Calculated properties

compound; system; functional; remark; O 1s binding energy shift without final-state effects, relative to the O average in the defect-free film [eV]; initial-state O 1s core-level binding energy shift relative to the same atom in the defect-free structure [eV]
amorphous 5:1:3 indium-gallium-zinc oxide; "O atom (bonded to 1 In, 1 Ga and 2 Zn; 2.60 Å from the defect) at an O vacancy holding two H (charge 0; as two H on metals; the missing O was bonded to 2 In and 2 Zn; nearest metals In at 2.1 Å, Zn at 2.3 Å, In at 2.4 Å, Zn at 2.6 Å and Zn at 3.7 Å)"; DFT-r2SCAN; "not checked against measurements; a learned potential made the glass; with the core hole its sign may differ"; 0.43; 0.25
amorphous 1:3:2 indium-gallium-zinc oxide; "O atom (bonded to 3 Ga; 3.36 Å from the defect) at an O vacancy (charge +2; the missing O was bonded to 2 Ga; nearest metals Ga at 1.6 Å, Ga at 2.7 Å, Zn at 2.8 Å, Ga at 3.1 Å and In at 3.5 Å)"; DFT-r2SCAN; "not checked against measurements; a learned potential made the glass; includes a lasting rearrangement of the glass; without the cell's charged background, about 0.2 eV higher per unit of positive charge; with the core hole its sign may differ"; 0.49; 0.03
amorphous In-Ga-O with In:Ga = 1:1; "O atom (bonded to 3 In and 1 Ga; 3.29 Å from the defect) at interstitial H (charge -1; as H on metal; nearest metals Ga at 1.7 Å, Ga at 2.0 Å, In at 3.1 Å, In at 3.1 Å and In at 3.3 Å)"; DFT-r2SCAN; "not checked against measurements; a learned potential made the glass; usually not the lowest form at this charge; without the cell's charged background, about 0.2 eV higher per unit of positive charge; with the core hole its sign may differ"; 0.62; -0.01
amorphous In-Zn-O with In:Zn = 2:1; "O atom (bonded to 3 In and 1 Zn; 3.99 Å from the defect) at an O vacancy holding two H (charge +2; as one H on metal and a hydroxyl; the missing O was bonded to 2 In and 2 Zn; nearest metals Zn at 2.2 Å, In at 2.2 Å, Zn at 2.3 Å, In at 2.6 Å and In at 2.9 Å)"; DFT-r2SCAN; "not checked against measurements; a learned potential made the glass; includes a lasting rearrangement of the glass; without the cell's charged background, about 0.2 eV higher per unit of positive charge; with the core hole its sign may differ"; 0.42; 0.14
amorphous 3:2:1 indium-gallium-zinc oxide; "O atom (neighbours Ga at 1.93 Å (which has 4 O), In at 2.04 Å (4 O), In at 2.20 Å (5 O), In at 2.50 Å (5 O); 2.03 Å from the defect) at an O vacancy (charge +2; the missing O was bonded to 1 In, 1 Ga and 1 Zn; nearest metals Ga at 2.1 Å, Zn at 2.1 Å, In at 2.2 Å, Ga at 3.1 Å and Ga at 3.3 Å)"; DFT-r2SCAN; "not checked against measurements; a learned potential made the glass; without the cell's charged background, about 0.2 eV higher per unit of positive charge; with the core hole its sign may differ"; 1.12; 1.45
amorphous In-Ga-Zn oxide (In:Ga:Zn = 5:1:6); "O atom (bonded to 4 In; 3.80 Å from the defect) at an O vacancy with one H 2.0 Å away (charge -1; as H on metal; the missing O was bonded to 1 In, 1 Ga and 1 Zn; the metals nearest to the vacant site are Zn at 1.6 Å, Ga at 1.7 Å, In at 2.3 Å, Zn at 3.4 Å and In at 3.4 Å)"; DFT-r2SCAN; "not checked against measurements; a learned potential made the glass; it may ionize in a larger cell; metals trap two of the electrons, and in HSE06 such forms are almost never as stable as charge +1; without the cell's charged background, about 0.2 eV higher per unit of positive charge; with the core hole its sign may differ"; 0.31; 0.04
amorphous Ga-Zn-O with Ga:Zn = 1:5; "O atom (bonded to 1 Ga and 3 Zn; 2.74 Å from the defect) at an O vacancy holding two H (charge +2; as one H on metal and a hydroxyl; the missing O was bonded to 2 Ga and 1 Zn; nearest metals Ga at 1.7 Å, Zn at 2.0 Å, Ga at 2.9 Å, Zn at 3.0 Å and Ga at 3.3 Å)"; DFT-r2SCAN; "not checked against measurements; a learned potential made the glass; without the cell's charged background, about 0.2 eV higher per unit of positive charge; with the core hole its sign may differ"; 0.48; 0.08
amorphous In-Zn oxide (In:Zn = 1:1); "O atom (bonded to 1 In and 3 Zn; 3.28 Å from the defect) at interstitial H (charge -1; as H on metal; nearest metals Zn at 1.7 Å, Zn at 1.7 Å, Zn at 2.1 Å, In at 3.4 Å and Zn at 3.5 Å)"; DFT-r2SCAN; "not checked against measurements; a learned potential made the glass; usually not the lowest form at this charge; includes a lasting rearrangement of the glass; without the cell's charged background, about 0.2 eV higher per unit of positive charge; with the core hole its sign may differ"; 0.54; 0.20
amorphous In-Ga-O with In:Ga = 1:2; "O atom (bonded to 2 In and 1 Ga; 3.14 Å from the defect) at an O vacancy (charge 0; the missing O was bonded to 2 In and 1 Ga; nearest metals Ga at 1.4 Å, In at 2.1 Å, In at 2.5 Å, Ga at 2.9 Å and Ga at 3.3 Å)"; DFT-r2SCAN; "not checked against measurements; a learned potential made the glass; with the core hole its sign may differ"; 0.03; -0.03
amorphous 2:3:1 indium-gallium-zinc oxide; "O atom (bonded to 3 Ga; 2.68 Å from the defect) at an O vacancy with one H 2.9 Å away (charge -1; as H on metal; the missing O was bonded to 2 In and 2 Ga; the metals nearest to the vacant site are Zn at 0.9 Å, In at 2.2 Å, In at 2.4 Å, Ga at 2.6 Å and Zn at 3.4 Å)"; DFT-r2SCAN; "not checked against measurements; a learned potential made the glass; metals trap two of the electrons, and in HSE06 such forms are almost never as stable as charge +1; without the cell's charged background, about 0.2 eV higher per unit of positive charge; with the core hole its sign may differ"; 0.10; -0.05
amorphous Ga-Zn-O with Ga:Zn = 5:1; "O atom (bonded to 3 Ga; 3.04 Å from the defect) at an O vacancy (charge 0; the missing O was bonded to 3 Ga; nearest metals Ga at 1.5 Å, Ga at 1.8 Å, Ga at 2.4 Å, Zn at 3.2 Å and Ga at 3.5 Å)"; DFT-r2SCAN; "not checked against measurements; a learned potential made the glass; with the core hole its sign may differ"; 0.17; -0.35
amorphous In-Ga oxide (In:Ga = 1:5); "O atom (bonded to 3 Ga; 3.16 Å from the defect) at an O vacancy (charge 0; the missing O was bonded to 3 Ga; nearest metals Ga at 1.4 Å, Ga at 1.8 Å, Ga at 2.2 Å, Ga at 3.4 Å and Ga at 3.4 Å)"; DFT-r2SCAN; "not checked against measurements; a learned potential made the glass; with the core hole its sign may differ"; -0.34; -0.02
amorphous In-Zn oxide (In:Zn = 5:1); "O atom (bonded to 2 In and 2 Zn; 2.86 Å from the defect) at an O vacancy holding one H (charge -1; as H on metal; the missing O was bonded to 4 In; nearest metals In at 1.7 Å, In at 2.4 Å, In at 2.4 Å, In at 2.8 Å and Zn at 3.4 Å)"; DFT-r2SCAN; "not checked against measurements; a learned potential made the glass; metals trap two of the electrons, and in HSE06 such forms are almost never as stable as charge +1; without the cell's charged background, about 0.2 eV higher per unit of positive charge; with the core hole its sign may differ"; -0.40; -0.28
amorphous 1:4:1 indium-gallium-zinc oxide; "O atom (bonded to 1 In, 1 Ga and 1 Zn; 3.41 Å from the defect) at interstitial H (charge -1; as a hydroxyl; nearest metals Zn at 2.4 Å, Ga at 2.5 Å, In at 2.6 Å, Zn at 2.7 Å and Zn at 2.7 Å)"; DFT-r2SCAN; "not checked against measurements; a learned potential made the glass; it may ionize in a larger cell; metals trap two of the electrons, and in HSE06 such forms are almost never as stable as charge +1; without the cell's charged background, about 0.2 eV higher per unit of positive charge; with the core hole its sign may differ"; -0.48; -0.46
amorphous 2:1:2 indium-gallium-zinc oxide; "O atom (bonded to 2 In and 2 Zn; 3.78 Å from the defect) at interstitial H (charge -1; as a hydroxyl; nearest metals In at 2.6 Å, In at 2.6 Å, Zn at 2.8 Å, In at 2.9 Å and Zn at 3.1 Å)"; DFT-r2SCAN; "not checked against measurements; a learned potential made the glass; it may ionize in a larger cell; metals trap two of the electrons, and in HSE06 such forms are almost never as stable as charge +1; without the cell's charged background, about 0.2 eV higher per unit of positive charge; with the core hole its sign may differ"; -0.40; -0.01
amorphous 10:1:1 indium-gallium-zinc oxide; "O atom (of a hydroxyl; neighbours In at 2.01 Å (which has 5 O), In at 2.16 Å (6 O), In at 2.49 Å (5 O); H at 1.043 Å; 1.04 Å from the defect) at interstitial H (charge +1; as a hydroxyl; nearest metals In at 2.5 Å, In at 2.6 Å, In at 2.6 Å, In at 2.7 Å and In at 3.2 Å)"; DFT-r2SCAN; "not checked against measurements; a learned potential made the glass; without the cell's charged background, about 0.2 eV higher per unit of positive charge; with the core hole its sign may differ"; 0.70; 1.16